Simulation summary

Formula & Space group & Case & Method & Remark & Result \\
\hline
Fe on Ga's site with added H near the interface of Al2O3 on GaN(0001) & - & depth 3.4 Å in the GaN, Ga-polar (0001) face against Al₂O₃, interface 1 & HSE & one site in one model; the passivant doesn't stay bonded at the defect; its depth differs with its charge & net spin polarization N↑ − N↓ in charge state +1 5 μ_B; Hirshfeld spin on the main spin-bearing atom, Fe, q = +1 4.07 μ_B \\
baddeleyite (ZrO₂) & - & Se replacing O (Se_{O}), at the O site with 3 Zr neighbors (average distance 2.09 Å), spin moment 0 μB in the 0 charge state and 1 μB in the -1 charge state & r²SCAN & one charge would lose its carrier to a band; from an extrapolated curve; such values missed their lab check & ΔE_rel at q = -1, initial geometry q = 0 0.47 eV; Huang–Rhys factor for lattice relaxation after the charge-state change 0 → -1, evaluated in charge state -1 11 \\
rutile SnO₂ & #136 & complex formed by Al replacing Sn and Al replacing Sn (Al_{Sn}–Al_{Sn}), charge -1, spin 1/2, about Cs symmetry, nucleus: O with 1 Al at 1.97 Å and 2 Sn at 2.07 to 2.08 Å, 2.79 Å from the atom with the most spin, mean of 2 alike & PBEsol on HSE06 geometries & - & isotropic part of the ¹⁷O hyperfine tensor -2.81 MHz; uniaxial hyperfine constant b of the oxygen-17 nucleus (A∥ = a + 2b) -8.10 MHz; eQV_zz/h at the ¹⁷O nucleus 5.42 MHz; N↑ − N↓ in the atom's Voronoi cell 0.052 electrons \\
gaseous Ti(NH2)3Cp & - & - & ωB97X-D3(BJ) & - & permanent electric dipole moment (μ) 0.11 D \\
cubic InP & #216 & P-site Sb in the core of the 30° P-core Shockley partial, Burgers vector 1/6⟨112⟩, line along ⟨110⟩, glide plane (111), core structure: glide set, with its core atoms paired along the line, one defect per 16.7 Å of line & r²SCAN & - & nearest-neighbour distance of Sb in the bulk, charge state 0 2.75 Å; Löwdin atomic charge on Sb in the bulk (q = 0) -0.02 e; ΔV_rel (bulk, q = 0) 16.2 Å3 \\
w-AlN & - & complex formed by an Al vacancy and Ge replacing Al (V_{Al}–Ge_{Al}), charge -1, spin 1/2, about Cs symmetry, nucleus: N with 3 Al at 1.79 to 1.80 Å, 3.4 Å from the atom with the most spin, mean of 2 alike & r2SCAN on HSE06 geometries & - & N↑ − N↓ in the atom's Voronoi cell 0.065 electrons \\
cubic OsAl & #221 & Co replacing Al (Co_{Al}) & optB86b-vdW on r2SCAN geometries & not checked against measurements & Co impurity formation energy, referenced to bulk Co and bulk Al 1.58 eV \\
extra O atom at an interstitial site near the amorphous Al₂O₃/amorphous InGaZn₄O₇ interface & - & 0.7 Å into the amorphous Al2O3 from interface 1, bonded to 1 Al + 3 Zn at charge +1, bonded to 1 Al + 1 Ga + 1 Zn at charge -2 & TASK & one site in one model; one charge is only metastable; the glass itself may hold the carrier; the defect moves or rebonds away from this site; not converged with the cell's size; its depth differs with its charge; the same calculation in HSE06 missed its lab check & E(+1/-1) − EV, with EV of amorphous InGaZn₄O₇ -0.01 eV \\
beta-Ga₂O₃ & - & complex formed by a Ga vacancy and S replacing O (V_{Ga}–S_{O}), CN(Ga site) = 4 O at 1.84 Å on average, CN(O site) = 3 Ga at 1.91 Å on average, total moment 0 μ_B in the -1 charge state and 1 μ_B in the -2 charge state, using the metastable structure of the -1 charge state & r²SCAN & the same atoms are lower as another defect; a lower electronic state was found; one charge is never the lowest (negative U); the host also self-traps holes; such energies were too low in their lab check & vertical emission energy for radiative capture of a hole by the defect in charge state -2 0.18 eV \\
tetragonal MgZnSe₂ & #115 & Si replacing Mg (Si_{Mg}), atomically ordered alloy, each species in equilibrium with its pure elemental phase & r2SCAN+rVV10 with HSE06 band edges & not checked against measurements & formation energy with the Fermi level at midgap 3.19 eV; equilibrium charge state for a mid-gap Fermi level 2 e \\
near-interface V_Al in a pseudomorphic Al₀.₂₅Ga₀.₇₅N/GaN(0001) heterostructure & - & 1.0 Å deep in Al₀.₂₅Ga₀.₇₅N, from interface 2 (N-polar (000-1) GaN against Al₀.₂₅Ga₀.₇₅N), 4-fold N coordinated & HSE & one site in one model; this method missed its lab check & defect transition level (0/-1) above EV of GaN 1.37 eV; (0/-1) charge transition level below the CBM of GaN 1.84 eV; defect transition level (0/-1) above EV of Al₀.₂₅Ga₀.₇₅N 1.59 eV; (0/-1) charge transition level below the CBM of Al₀.₂₅Ga₀.₇₅N 2.12 eV; defect transition level (-1/-2) above EV of GaN 1.76 eV; (-1/-2) charge transition level below the CBM of GaN 1.45 eV \\
an intermediate of the gas-phase ligand exchange Hf(N(CH3)2)4 + AlCl3 → Hf(N(CH3)2)3Cl + Al(N(CH3)2)Cl2 & - & singlet, with both the old and the new bonds & ωB97M-V//ωB97X-D3(BJ) & not checked against measurements & enthalpy relative to the separated reactants at 298 K -213.8 kJ mol⁻¹ \\